First-principles data

Crystal  Space group  Case  Functional  Remark  Result
the aqueous half-reaction [WO(OH)4(H2O)]⁻ + H⁺ + e⁻ ⇌ [W(OH)5(H2O)]⁻  -  -  LC-ωPBE-D3(BJ)/SMD//B3LYP-D4 with no outer waters  the same calculation in ωB97M-V/SMD missed its lab check; the method's mean absolute error on like measurements is 0.44 V  standard reduction potential vs SHE -1.17 V
(O2)_i in a-InZnO (In:Zn = 1:2)  -  void-adjacent site where it sits as triplet O2 in charge state 0, neither O bonded to a metal  DD-PBE0  a learned potential made the glass; not checked against measurements, and a related check on crystals missed; one site in one model  transition level below conduction band (0/-2) 0.93 eV; transition level below conduction band (0/-1) 0.84 eV; transition level below conduction band (-1/-2) 1.02 eV
CoSi2  Fm-3m  fluorite-type structure, under a constant hydrostatic pressure of 4 GPa, in shear on (001) along [110], other stresses relaxed, stress and strain counted from the hydrostatic state  DFT-r2SCAN  the structure may change to another form before the highest stress; past the first instability in r2SCAN  strain enthalpy (at 14.9% shear strain) 78.1 meV/atom; strain enthalpy (at 15.8% shear strain) 85.7 meV/atom; strain enthalpy (at 16.6% shear strain) 93.3 meV/atom; strain enthalpy (at 17.5% shear strain) 101.7 meV/atom; strain enthalpy (at 21% shear strain) 142.7 meV/atom; strain enthalpy (at 24.5% shear strain) 195.3 meV/atom
gas-phase dissociative electron attachment e⁻ + Rh(EtCp)(CO) → Rh(CO) + EtCp⁻  -  -  B2GP-PLYP-D3(BJ)//ωB97X-D3(BJ)  not checked against measurements; a ground state's spin is unsure  thermochemical threshold energy at 0 K 1.53 eV
4H-SiC  P63mc  P on Si's site, 4H polytype, quasi-cubic (k) Si site, charge +1, no free-carrier scattering, 1e20 defects/cm³  PBEsol (partly with r²SCAN force constants) + T-matrix and Boltzmann transport  the same calculation in r2SCAN missed its lab check on dopants that give free carriers; the defect's scattering is probably a little low  mean phonon-defect scattering rate (2 THz) 0.0045 ns⁻¹; mean phonon-defect scattering rate (3 THz) 0.024 ns⁻¹; mean phonon-defect scattering rate (4 THz) 0.083 ns⁻¹; mean phonon-defect scattering rate (6 THz) 0.62 ns⁻¹; mean phonon-defect scattering rate (8 THz) 3.8 ns⁻¹; mean phonon-defect scattering rate (12 THz) 5.8 ns⁻¹
gaseous In(MeCp)Me2⁺  -  doublet, cation of: dimethyl(methylcyclopentadienyl)indium  ωB97X-D3(BJ)  -  Hirshfeld charge on the In atom 0.70 e; Hirshfeld charge on the methylcyclopentadienyl ligand 0.40 e; least positive Hirshfeld charge on one methyl ligand -0.06 e; most positive Hirshfeld charge on one methyl ligand -0.05 e; Hirshfeld spin population on the In atom 0.03; Hirshfeld spin population on the methylcyclopentadienyl ligand 0.93
isolated neutral O–Sr atom pair  -  lowest-energy state found, zero impact parameter, as a function of c.m. collision energy  scalar-relativistic PBE0  not checked against measurements  distance of closest approach (at 1 eV) 1.426 Å; distance of closest approach (at 3 eV) 1.369 Å; distance of closest approach (at 10 eV) 1.236 Å; distance of closest approach (at 30 eV) 1.059 Å; distance of closest approach (at 100 eV) 0.844 Å; distance of closest approach (at 300 eV) 0.643 Å
rearranged form of hydroxylated hexagonal La2O3(0001), with OH, after adsorbing 6.7 HCl per nm²  -  removal of one surface atom as LaCl3(g), 1.20 nm² cell  HSE06//r²SCAN+rVV10  not checked against measurements; a rebuilt layer, which a real surface needn't reach; an upper bound  removal energy (at the easiest site found, with any ligands taken from the surface) 4.11 eV
wurtzite AlN  -  pair made of the Al vacancy and Y at the Al position, energetically preferred configuration in each charge state  DFT-HSE06  its two charges lie on unlike sites or axes; not checked against measurements  transition level above valence band (-2/-3) 2.87 eV; pressure coefficient of the transition level's height above the valence band (-2/-3) 22 meV/GPa; pressure coefficient of the transition level's depth below the conduction band (-2/-3) 22 meV/GPa
amorphous In-Ga-Zn oxide (In:Ga:Zn = 3:1:1)  -  O atom (bonded to 2 In and 2 Zn; 2.60 Å from the defect) at interstitial H (charge +1; as a hydroxyl; nearest metals In at 2.5 Å, Zn at 2.6 Å, In at 2.8 Å, In at 2.8 Å and Zn at 2.8 Å)  LAK on r²SCAN geometries  such values missed their lab check; a learned potential made the glass; includes a lasting rearrangement of the glass  quadrupole coupling C_Q of ¹⁷O 2.15 MHz
an As dangling bond (backed by two Ga and one In) with added F near the interface of Al2O3 on In0.5Ga0.5As(110)  -  1.0 Å into the In0.5Ga0.5As from interface 2, the lower (110) face of In0.5Ga0.5As against Al2O3  HISS  one site in one model; the site was built around H, so may be tight; a lower structure may be missing; the passivant doesn't stay bonded at the defect; the defect moves or rebonds away from this site; not checked against measurements  binding energy (positive if bound) relative to a free F atom (Fermi level at the CBM of In0.5Ga0.5As) 3.51 eV
β-Si3N4  P63/m  Ta on Si's site, net spin 1 μB at charge 0 and 0 μB at charge -1  HISS  the spin is unsure; a lower electronic state was found; such barriers missed their lab check, and real ones can be far lower  classical capture barrier from the configuration-coordinate curves (electron capture at charge 0) 0.18 eV; Marcus capture barrier (electron capture at charge 0) 0.05 eV
reaction Rh(C2H4)2(Cp)* + O* → Rh(cyclo[CCHCHCHCH])(C2H4)2* + OH* on Rh(111)  -  -  harmonic transition-state theory on optB88-vdW//rev-vdW-DF2  the same calculation in rev-vdW-DF2 missed its lab check on barriers  log10 of the forward rate constant in s⁻¹ (200 °C, per site at unit coverages) 1.9; log10 of the forward rate constant in s⁻¹ (300 °C, per site at unit coverages) 3.9; log10 of the forward rate constant in s⁻¹ (400 °C, per site at unit coverages) 5.3; log10 of the backward rate constant in s⁻¹ (300 °C, per site at unit coverages) -8.4
CH2C(CH)CH2* dissociation into CH2CCH2* and CH* on the Al/Ir-terminated IrAl(110) surface  -  -  rev-vdW-DF2  not checked against measurements  reaction energy (each species adsorbed separately) 0.27 eV
gas-phase reaction CH3CH(CH3)CH2CH(CH3)CH3 → CH3CH(CH3)CH2CHCH3 + CH3  -  -  RPBE//PBE0-D3(BJ)  not checked against measurements  reaction enthalpy at 298 K 309.8 kJ/mol
bare C54-TiSi2(001)  -  reaction Ru(chd)(CO)3 → C9H7O3Ru* + H* (by C-H scission; Ru(chd)(CO)3 = tricarbonyl(1,3-cyclohexadiene)ruthenium), 1.57 nm² cell  RPBE//r²SCAN+rVV10  r2SCAN+rVV10 missed its lab check on barriers; the slab has a lower form  transition-state energy (relative to the separated reactants) 0.20 eV
a-SiO2 slab with 4.1 surface OH per nm²  -  reaction [C5H9O2]* + Ru(tmm)(CO)3 → [C5H9O2]Ru(tmm)(CO)2* + CO (Ru(tmm)(CO)3 = tricarbonyl(trimethylenemethane)ruthenium) at a full inhibitor layer of pivalic acid (bound by tBuCOOH + OH* → C5H9O2* + H2O; 2.8 per nm²), slab cell with a surface area of 1.45 nm²  optB88-vdW//r²SCAN+rVV10  not checked against measurements; one patch of a glass that a learned potential made; the slab has a lower form  reaction energy (from the separated reactants to the adsorbed products) 0.81 eV; reaction energy (from the separated reactants to the separated products) 0.97 eV
Cl replacing O in the Mo(110) / a-Al2O3 / Mo(110) stack with 6.2 O atoms per nm² in excess  -  interface #1, 1.5 Å from the electrode's outermost atomic layer, first shell of 1 Al and 3 Mo, 8.9×10¹³/cm²  DFT-PBEsol  one site in one model; includes a wider rearrangement of the stack; not checked against measurements  formation energy at the electrode's Fermi level (against Cl2 molecules and O2 molecules) 2.91 eV
GaAs (F-43m) with Ge on 3.12% of the Ga sites (6.9×10²⁰ cm⁻³)  -  periodic array of neutral dopants, at the undoped r2SCAN lattice, no spin-orbit coupling  HSE06 on r²SCAN geometries  this method missed its lab check  computed change in the band gap on doping (between the host-like band edges) -0.226 eV
In dangling bond (backed by two As and one O) with added F near the interface of HfO2 on In-terminated InAs(001)  -  depth 0.2 Å in InAs from interface 1, upper cation-terminated InAs(001)/HfO2 interface  DFT-HSE06  one site in one model; the site was built around H, so may be tight; a lower structure may be missing; the passivant also bonds to other atoms; not checked against measurements  binding energy (positive if bound) relative to a free F atom (charge 0 before and after) 4.91 eV; binding energy (positive if bound) relative to a free F atom (Fermi level at the VBM of InAs) 3.91 eV; binding energy (positive if bound) relative to a free F atom (Fermi level at mid-gap of InAs) 4.03 eV; binding energy (positive if bound) relative to a free F atom (Fermi level at the CBM of InAs) 4.15 eV
gas-phase ligand exchange Ru(dmpd)2 + AlH3 → RuH(dmpd) + AlH2(dmpd)  -  dmpd: 2,4-dimethylpentadienyl  ωB97X-D3(BJ)  -  Ru-C distance (reacting bond in the first reactant) 2.15 Å; Ru-C Mayer bond order (reacting bond in the first reactant) 2.79; Hirshfeld charge on the Ru in the first reactant 0.38 e; Al-H distance (reacting bond in the second reactant) 1.59 Å; Al-H Mayer bond order (reacting bond in the second reactant) 0.95; Hirshfeld charge on the Al in the second reactant 0.49 e
zinc-blende GaAs  F-43m  P migration by the vacancy mechanism, path: the lowest for long-range travel, on As's site, paired with a vacancy of As, charge -1  DFT-PBEsol  the same calculation in r2SCAN missed its lab check  migration volume (positive if pressure raises the barrier) 8.9 Å³; slope of the migration barrier with tensile biaxial strain in the (001) plane (minimum over orientations) -148 meV/%; slope of the migration barrier with tensile biaxial strain in the (001) plane (maximum over orientations) 98 meV/%; slope of the migration barrier with tensile strain under uniaxial stress along [110] (minimum over orientations) -106 meV/%; slope of the migration barrier with tensile strain under uniaxial stress along [110] (maximum over orientations) 96 meV/%
B1 MgO with 2 substitutional Be on the Mg sublattice per 16-formula-unit supercell  -  one SQS realization, (111) film biaxially strained by -2%, symmetry P1  DFT (LDA)  not checked against measurements  strain energy relative to the stress-free cell 16.8 meV per formula unit; mean in-plane stress (positive if tensile) -7.9 GPa
gas-phase reaction Cu(iPr-amd) → CuH + CH3CH(CH3)NC(CH3)NC(CH3)CH3  -  iPr-amd: N,N'-diisopropylacetamidinate  CCSD(T)//PBE0-D3(BJ)  the same calculation in ωB97M-V missed its lab check on main-group barriers; the saddle lies below the separated products  activation enthalpy at 298 K (one step) 54.0 kJ/mol
orthorhombic Pca2₁ HfO2  -  film orientation (001), biaxial strain ε = 0%  r²SCAN+rVV10  -  effective coordination number of Hf 6.8; mean bond length of Hf 2.132 Å; effective coordination number of O 3.4; mean bond length of O 2.131 Å
bare W(110) versus hydroxylated monoclinic ZrO2(-111), with 4.5 bridging OH per nm²  -  initial uptake of tetrakis(dimethylamido)hafnium after the inhibitor bis(dimethylamino)dimethylsilane (100 Pa; a full layer wherever it stays), precursor pressure at the surface 10 Pa  transition-state theory on rev-vdW-DF2//r²SCAN+rVV10 (no better than guessing on published processes)  this method missed its lab check on sticking probabilities; first steps on ideal surfaces, not a film's selectivity; this approach missed its lab check on selectivity; uptake on W(110) may be too high; uptake on ZrO2 may be too low  log10 of the uptake rate on W(110) over that on ZrO2 (150 °C) 34.6
amorphous indium gallium zinc oxide with an atomic ratio of In:Ga:Zn = 1:3:6  -  O atom (bonded to 2 In, 1 Ga and 1 Zn at 1.87 to 2.19 Å), defect-free, melt-quenched sample 3  DFT-r2SCAN  such values missed their lab check; a learned potential made the glass  quadrupole coupling C_Q of ¹⁷O -4.06 MHz; field-gradient asymmetry η 0.17
gaseous VBr3  -  name: vanadium tribromide  ωB97X-D3(BJ)  -  Hirshfeld charge on the V atom 0.37 e; least positive Hirshfeld charge on one Br atom -0.13 e; most positive Hirshfeld charge on one Br atom -0.11 e; Hirshfeld spin population on the V atom 1.95; lowest Hirshfeld spin population on one Br atom 0.00; highest Hirshfeld spin population on one Br atom 0.03
Σ53 (950)[001] symmetric tilt grain boundary in bcc Mo  -  -  PBEsol + Landauer transport  the same calculation in r2SCAN missed its lab check  specific resistance 0.785 fΩ m²; mean electron reflection probability 49.4 %; Landauer conductance per area 0.6292 ×10¹⁵ S/m²
F occupying the oxygen site in amorphous 5:1:3 In-Ga-Zn oxide  -  charge -1, as a fluoride ion, with two electrons trapped near it, with F bonded to Ga at 1.88 Å, Zn at 2.01 Å, In at 2.41 Å  DFT-r2SCAN  a learned potential made the glass; in a larger cell the conduction band may take its electrons  highest harmonic wavenumber of the defect's atoms, with the host held 483 cm-1; Bader charge of that F -0.81 e
a-TiO2 slab with 4.1 surface OH per nm²  -  reaction O-[C6H11]* + Ru(EtCp)2 → O-Ru(EtCp)* + [C6H11]EtCp (Ru(EtCp)2 = bis(ethylcyclopentadienyl)ruthenium) at a full inhibitor layer of 3-hexyne (bound by hexyne + H* → C6H11*; 2.7 per nm²), slab cell with a surface area of 1.46 nm²  rev-vdW-DF2//r²SCAN+rVV10  not checked against measurements; a higher saddle may lie on the way; an unconfirmed saddle; one patch of a glass that a learned potential made  transition-state energy (relative to the separated reactants) 2.50 eV; activation barrier (from the adsorbed state) 3.08 eV
a Si dangling bond (backed by three C) with added F near the interface of SiO2 on the polar faces of 4H-SiC (model 2)  -  0.8 Å into the 4H-SiC from interface 1, the Si face, (0001), of 4H-SiC against SiO2  DFT-r2SCAN  one site in one model; shallow levels aren't counted; a lower structure may be missing  stable charge across the gap of 4H-SiC 0.00 e